* Mn$_4$Ti$_5$W (P4/mmm), at a pressure of 4 GPa: GGA-PBEsol elastic constant C33 314.8 GPa, elastic constant C44 50.47 GPa, Poisson's ratio (Hill average) 0.376, longitudinal speed of sound in a polycrystal 5.989 km/s, transverse speed of sound in a polycrystal 2.669 km/s, elastic Debye temperature 381.1 K
* C$_2$H$_4$N$_2$S$_2$ (P2$_1$/c), at a pressure of 1 GPa: HSE06+D3(BJ) lowest optical phonon at the zone centre (negative if imaginary) 68.42 cm⁻¹
* Cd$_5$MgSe$_2$Te$_4$ (P3m1): PET-OMat-S (machine-learned potential) formation energy -0.57 eV per atom
* As$_7$GaIn$_6$ (R3): HISS mean electron effective mass 0.05 electron masses